When zinc blende ZnSe (F-43m) (under biaxial strain of +2% in the (001) plane) is calculated with RPBE, the energy difference ΔE with respect to the unstrained lattice is 3.776 meV/atom and the mean in-plane normal stress in the tension-positive convention is 1.161 GPa.
When AgInCl4 (C2/m) (+0.75% biaxial strain in the (100) plane) is calculated with LDA, the energy difference ΔE with respect to the unstrained lattice is 0.538 meV/atom and the mean in-plane normal stress in the tension-positive convention is 0.495 GPa.
We ran MACE-MPA-0 (machine-learned potential) on Al2InP3 (Pmm2) (under uniaxial strain of +2% in the [010] direction) and found that its energy difference ΔE with respect to the unstrained lattice is 3.080 meV/atom and its longitudinal stress in uniaxial tension (+) or compression (−) is 2.181 GPa.
We ran PET-MAD-S 1.6 (machine-learned potential) on Nb3Ta2N5 (Cm) (under biaxial strain of -2% in the (001) plane) and found that its energy difference ΔE with respect to the unstrained lattice is 18.33 meV/atom and its mean in-plane normal stress in the tension-positive convention is -13.78 GPa.